Computed values

Formula	Case	Theory	Remark	Result
Si adatom layer on the (111) face of molybdenum	simulation cell of 1.2 nm² in the surface plane	r²SCAN+rVV10//rev-vdW-DF2	-	adlayer formation energy per adsorbate at 0.8/nm², with gaseous SiH4 and H2 as reference states -2.07 eV; adlayer formation energy per adsorbate at 5.8/nm², with gaseous SiH4 and H2 as reference states -2.16 eV; adlayer formation energy per adsorbate at 6.7/nm², with gaseous SiH4 and H2 as reference states -1.95 eV; adlayer formation energy per adsorbate at 8.3/nm², with gaseous SiH4 and H2 as reference states -1.66 eV; adlayer formation energy per adsorbate at 11.6/nm², with gaseous SiH4 and H2 as reference states -1.31 eV; adlayer formation energy per adsorbate at 14.1/nm², with gaseous SiH4 and H2 as reference states -1.12 eV
adsorbed SiF layer on the Si-terminated (021) surface of C49-phase TiSi2 (lattice constants a < c < b)	simulation cell of 1.36 nm² in the surface plane	r²SCAN+rVV10//rev-vdW-DF2	not checked against measurements; the surface itself rearranges	ΔEf per adsorbate at θ = 5.9 nm⁻² (ref. HF(g), SiH4(g), H2(g)) -1.51 eV; ΔEf per adsorbate at θ = 7.4 nm⁻² (ref. HF(g), SiH4(g), H2(g)) -1.47 eV; ΔEf per adsorbate at θ = 9.6 nm⁻² (ref. HF(g), SiH4(g), H2(g)) -1.40 eV
P/t-MoSi2(112) adlayer system with atomic P on the Si termination	simulation cell of 1.24 nm² in the surface plane	r²SCAN+rVV10//rev-vdW-DF2	not checked against measurements; the surface itself rearranges; may be far too high, as forms that rebuild the surface were set aside	adlayer formation energy per adsorbate at 14.5/nm², with gaseous PH3 and H2 as reference states -0.49 eV
surface-bound SiH3 on the (0001) facet of ruthenium	simulation cell of 1.02 nm² in the surface plane	rev-vdW-DF2	-	adlayer formation energy per adsorbate at 1.0/nm², with gaseous SiH4 and H2 as reference states -2.60 eV; adlayer formation energy per adsorbate at 5.9/nm², with gaseous SiH4 and H2 as reference states -2.33 eV; adlayer formation energy per adsorbate at 6.9/nm², with gaseous SiH4 and H2 as reference states -2.07 eV
Co/Si-terminated CoSi2(110) with an adlayer of I atoms	simulation cell of 1.21 nm² in the surface plane	r²SCAN+rVV10//rev-vdW-DF2	not checked against measurements	average formation energy per adsorbate at a coverage of 0.8 nm⁻², relative to gas-phase I2 -1.75 eV; average formation energy per adsorbate at a coverage of 1.6 nm⁻², relative to gas-phase I2 -1.72 eV; average formation energy per adsorbate at a coverage of 2.5 nm⁻², relative to gas-phase I2 -1.75 eV; average formation energy per adsorbate at a coverage of 3.3 nm⁻², relative to gas-phase I2 -1.74 eV; average formation energy per adsorbate at a coverage of 4.1 nm⁻², relative to gas-phase I2 -1.74 eV; average formation energy per adsorbate at a coverage of 4.9 nm⁻², relative to gas-phase I2 -1.72 eV
Al-terminated Al3Ta(110) with an adlayer of I atoms	simulation cell of 1.4 nm² in the surface plane	rev-vdW-DF2	not checked against measurements; at best metastable in rev-vdW-DF2; may be far too high, as forms that rebuild the surface were set aside	average formation energy per adsorbate at a coverage of 7.9 nm⁻², relative to gas-phase I2 -1.19 eV
surface-bound NH2 on the (111) facet of rhodium	simulation cell of 1.01 nm² in the surface plane	optB88-vdW//rev-vdW-DF2	at best metastable in rev-vdW-DF2	adlayer formation energy per adsorbate at 12.9/nm², with gaseous NH3 and H2 as reference states 0.18 eV
P adatom overlayer on Al-terminated CuAl2(001) (θ phase)	simulation cell of 1.46 nm² in the surface plane	optB88-vdW//rev-vdW-DF2	not checked against measurements; the surface itself rearranges	adlayer formation energy per adsorbate at 5.5/nm², with gaseous PH3 and H2 as reference states -1.61 eV; adlayer formation energy per adsorbate at 6.2/nm², with gaseous PH3 and H2 as reference states -1.47 eV; adlayer formation energy per adsorbate at 6.8/nm², with gaseous PH3 and H2 as reference states -1.35 eV; adlayer formation energy per adsorbate at 8.2/nm², with gaseous PH3 and H2 as reference states -1.08 eV
CoAl(110) (Al/Co termination) with a cyclopentadienyl adlayer	simulation cell of 0.91 nm² in the surface plane	rev-vdW-DF2	not checked against measurements; at best metastable in rev-vdW-DF2; a forced packing, past saturation	adlayer formation energy per adsorbate at 5.5/nm², with gaseous CH4 and H2 as reference states 5.96 eV
adlayer of CH3O on silicon-terminated RhSi (011) of MnP prototype (lattice constants b < a < c)	simulation cell of 1.58 nm² in the surface plane	rev-vdW-DF2	not checked against measurements; the surface itself rearranges; may be far too high, as forms that rebuild the surface were set aside	ΔEf per adsorbate at θ = 10.7 nm⁻² (ref. CH4(g), H2O(g), H2(g)) 0.57 eV; ΔEf per adsorbate at θ = 11.4 nm⁻² (ref. CH4(g), H2O(g), H2(g)) 0.64 eV; ΔEf per adsorbate at θ = 12.0 nm⁻² (ref. CH4(g), H2O(g), H2(g)) 0.88 eV
acac-covered NiSi(111) with Ni/Si termination	1.54 nm² cell, acac: acetylacetonate	RPBE//rev-vdW-DF2	not checked against measurements; a forced packing, past saturation	ΔEf per adsorbate at θ = 3.2 nm⁻² (ref. CH4(g), H2O(g), H2(g)) 6.29 eV
H adatom layer on the (0001) face of cobalt	simulation cell of 0.85 nm² in the surface plane	r²SCAN+rVV10//rev-vdW-DF2	not checked against measurements; its magnetic state may differ from rev-vdW-DF2's	average formation energy per adsorbate at a coverage of 9.4 nm⁻², relative to gas-phase H2 -0.60 eV; average formation energy per adsorbate at a coverage of 11.8 nm⁻², relative to gas-phase H2 -0.56 eV; average formation energy per adsorbate at a coverage of 14.1 nm⁻², relative to gas-phase H2 -0.52 eV; average formation energy per adsorbate at a coverage of 16.5 nm⁻², relative to gas-phase H2 -0.48 eV; average formation energy per adsorbate at a coverage of 18.8 nm⁻², relative to gas-phase H2 -0.45 eV; average formation energy per adsorbate at a coverage of 21.2 nm⁻², relative to gas-phase H2 -0.36 eV
Si-terminated Mo5Si3(110) with an adlayer of C atoms	simulation cell of 1.01 nm² in the surface plane	r²SCAN+rVV10//rev-vdW-DF2	not checked against measurements; lies above a mixture of thinner and denser layers in rev-vdW-DF2	adlayer formation energy per adsorbate at 4.0/nm², with gaseous CH4 and H2 as reference states 2.50 eV
an adlayer of acac on Ir(211)	1.09 nm² cell, acac: acetylacetonate	r²SCAN+rVV10//rev-vdW-DF2	not checked against measurements; a forced packing, past saturation	ΔEf per adsorbate at θ = 4.6 nm⁻² (ref. CH4(g), H2O(g), H2(g)) 5.26 eV
an adlayer of (CH3)3CN on Si-terminated Mo3Si(110)	1.35 nm² cell	RPBE//rev-vdW-DF2	not checked against measurements	ΔEf per adsorbate at θ = 0.7 nm⁻² (ref. CH4(g), NH3(g), H2(g)) 3.60 eV; ΔEf per adsorbate at θ = 1.5 nm⁻² (ref. CH4(g), NH3(g), H2(g)) 3.61 eV; ΔEf per adsorbate at θ = 2.2 nm⁻² (ref. CH4(g), NH3(g), H2(g)) 3.67 eV; ΔEf per adsorbate at θ = 3.0 nm⁻² (ref. CH4(g), NH3(g), H2(g)) 4.01 eV; ΔEf per adsorbate at θ = 3.7 nm⁻² (ref. CH4(g), NH3(g), H2(g)) 4.56 eV
Si-terminated NbSi2(10-12) with an adlayer of CHC	simulation cell of 1.53 nm² in the surface plane	rev-vdW-DF2	not checked against measurements	adlayer formation energy per adsorbate at 0.7/nm², with gaseous CH4 and H2 as reference states 2.11 eV; adlayer formation energy per adsorbate at 2.6/nm², with gaseous CH4 and H2 as reference states 2.26 eV; adlayer formation energy per adsorbate at 3.3/nm², with gaseous CH4 and H2 as reference states 2.32 eV; adlayer formation energy per adsorbate at 3.9/nm², with gaseous CH4 and H2 as reference states 2.41 eV
CH on Si-terminated t-WSi2(112)	simulation cell of 1.24 nm² in the surface plane	r²SCAN+rVV10//rev-vdW-DF2	not checked against measurements	adlayer formation energy per adsorbate at 0.8/nm², with gaseous CH4 and H2 as reference states 0.81 eV; adlayer formation energy per adsorbate at 3.2/nm², with gaseous CH4 and H2 as reference states 0.91 eV; adlayer formation energy per adsorbate at 9.6/nm², with gaseous CH4 and H2 as reference states 1.31 eV
adlayer of acac on Si-terminated NiSi2(111)	1.54 nm² cell, acac: acetylacetonate	rev-vdW-DF2	not checked against measurements	ΔEf per adsorbate at θ = 0.7 nm⁻² (ref. CH4(g), H2O(g), H2(g)) 4.02 eV; ΔEf per adsorbate at θ = 1.3 nm⁻² (ref. CH4(g), H2O(g), H2(g)) 4.03 eV; ΔEf per adsorbate at θ = 2.0 nm⁻² (ref. CH4(g), H2O(g), H2(g)) 4.03 eV; ΔEf per adsorbate at θ = 2.6 nm⁻² (ref. CH4(g), H2O(g), H2(g)) 4.06 eV; ΔEf per adsorbate at θ = 4.6 nm⁻² (ref. CH4(g), H2O(g), H2(g)) 4.51 eV; ΔEf per adsorbate at θ = 5.2 nm⁻² (ref. CH4(g), H2O(g), H2(g)) 4.79 eV
Si-terminated TaSi2(10-12) with an adlayer of CH3O	simulation cell of 1.53 nm² in the surface plane	RPBE//rev-vdW-DF2	not checked against measurements; the surface itself rearranges; lies above a mixture of thinner and denser layers in rev-vdW-DF2	ΔEf per adsorbate at θ = 7.9 nm⁻² (ref. CH4(g), H2O(g), H2(g)) 1.02 eV